GGA-PBEsol gives polar orthorhombic (Pca21) Hf0.5Zr0.5O2 with Mg on 3.12% of the cation sites and compensating vacancies on 1.56% of the O sites ((111) film at -3% biaxial strain, one quasi-random Zr16Hf15MgO63 cell, single domain, axis 1 the long one and 3 along the polarization as counted from fluorite) (remark: not checked against measurements) a stiffness coefficient C44 of 82 GPa, a stiffness coefficient C55 of 87 GPa and a stiffness coefficient C66 of 121 GPa. r²SCAN+rVV10 gives polar orthorhombic (Pca21) Hf0.5Zr0.5O2 with Ti on 9.38% of the cation sites (stress-free, one quasi-random Zr15Hf14Ti3O64 cell, single domain, axis 1 the long one and 3 along the polarization as counted from fluorite) (remark: not checked against measurements) a stiffness coefficient C44 of 86 GPa, a stiffness coefficient C55 of 78 GPa and a stiffness coefficient C66 of 123 GPa. r²SCAN+rVV10 gives scandium-doped HfO₂ in the polar Pca2_1 phase, Sc on 6.25% of cation sites with compensating V_O on 1.56% of O sites ((001) film with ε_xx = ε_yy = -1% in the film plane, one quasirandom Hf₃₀Sc₂O₆₃ supercell, monodomain, index 1 for the long axis, index 3 for the polarization direction relative to fluorite) (remark: not checked against measurements) a stiffness coefficient C44 of 94 GPa, a stiffness coefficient C55 of 97 GPa and a stiffness coefficient C66 of 138 GPa. HSE06 gives polar orthorhombic (Pca21) Hf0.5Zr0.5O2 with Al on 6.25% of the cation sites, compensating vacancies on 1.56% of the O sites and uncompensated vacancies on 1.56% of the O sites (stress-free, one quasi-random Hf15Zr15Al2O62 cell, single domain, axis 1 the long one and 3 along the polarization as counted from fluorite) (remark: not checked against measurements) a stiffness coefficient C44 of 77 GPa, a stiffness coefficient C55 of 58 GPa and a stiffness coefficient C66 of 103 GPa. GGA-PBEsol gives gadolinium-doped HfO₂ in the polar Pca2_1 phase, Gd on 6.25% of cation sites with compensating V_O on 1.56% of O sites ((001) film with ε_xx = ε_yy = 0% in the film plane, one quasirandom Hf₃₀Gd₂O₆₃ supercell, monodomain, index 1 for the long axis, index 3 for the polarization direction relative to fluorite) (remark: not checked against measurements) a stiffness coefficient C44 of 85 GPa, a stiffness coefficient C55 of 80 GPa and a stiffness coefficient C66 of 117 GPa. r²SCAN+rVV10 gives polar orthorhombic (Pca21) ZrO2 ((111) film at +3% biaxial strain, single domain, axis 1 the long one and 3 along the polarization as counted from fluorite) (remark: not checked against measurements) a stiffness coefficient C44 of 74 GPa, a stiffness coefficient C55 of 44 GPa and a stiffness coefficient C66 of 88 GPa. r²SCAN+rVV10 gives ferroelectric orthorhombic (Pca2_1) ZrO₂ with 4.69% uncompensated oxygen vacancies (per O site) (no applied stress, Zr₃₂O₆₁ model cell, single-domain crystal, axis convention: 1 the longest axis, 3 parallel to P on the fluorite-referenced branch) (remark: not checked against measurements) a stiffness coefficient C44 of 87 GPa, a stiffness coefficient C55 of 90 GPa and a stiffness coefficient C66 of 127 GPa. GGA-PBEsol gives manganese-doped Hf₀.₅Zr₀.₅O₂ in the polar Pca2_1 phase, Mn on 6.25% of cation sites with compensating V_O on 3.12% of O sites (zero stress, single Hf₁₅Zr₁₅Mn₂O₆₂ SQS, single domain, axis 1 ∥ long axis, axis 3 ∥ P (fluorite reference)) (remark: not checked against measurements) a stiffness coefficient C44 of 73 GPa, a stiffness coefficient C55 of 72 GPa and a stiffness coefficient C66 of 105 GPa.